[PBEsol] BaAg2BSe4 in I-42m, (100) surface, 13.6 Å film: DOS near EF (about ±0.2 eV) = 0.385 states/eV per atom
[r2SCAN] tetragonal Sr₂MgIn₂ in P4/mbm, (100) surface plane, d_slab = 7.9 Å: DOS near EF (about ±0.2 eV) = 0.730 states/eV per atom
[r2SCAN] Mn₃Fe₂Co, (010) surface slab, film thickness ~8 Å, plane indexed on the ordered lattice, Ni replacing the outermost Mn atoms: DOS near EF (about ±0.2 eV) = 0.685 states/eV per atom, spin polarization P close to the Fermi level = -42.30 %, maximum atom-resolved spin moment = 3.921 μB
[r2SCAN] orthorhombic BaCu₂P₄ in Fddd, (010) surface plane, d_slab = 10.0 Å: DOS near EF (about ±0.2 eV) = 0.147 states/eV per atom
[PBEsol] tetragonal Sr₈Ca in I4/mmm: DOS near EF (about ±0.2 eV) = 1.232 states/eV per atom
[r2SCAN] Zr2MoCu, (110) film, about 7 Å thick, with Ni for the outermost Cu: DOS near EF (about ±0.2 eV) = 1.203 states/eV per atom
[r2SCAN] orthorhombic ScZr₂P in Cmcm, (010) surface plane, d_slab = 10.4 Å: DOS near EF (about ±0.2 eV) = 1.032 states/eV per atom
[BEEF-vdW] Au3CuIn in P21/c, (001) surface, 16.6 Å film (remark: doubtful): DOS near EF (about ±0.2 eV) = 0.287 states/eV per atom
[HSE06] Rh5Pt4 in I4/mmm, (001) surface, 7.7 Å film: DOS near EF (about ±0.2 eV) = 1.015 states/eV per atom
[WC] BaSrIn, (110) surface slab, thickness of about 14 Å, with substitution of the outermost Ba by La: DOS near EF (about ±0.2 eV) = 1.088 states/eV per atom
[HSE06] tetragonal TiTaWRu in P4mm, (110) surface plane, d_slab = 17.7 Å: DOS near EF (about ±0.2 eV) = 0.594 states/eV per atom
[r2SCAN] tetragonal Ti₂Co₂Pd in P4/mbm, (100) surface plane, d_slab = 13.5 Å: DOS near EF (about ±0.2 eV) = 0.922 states/eV per atom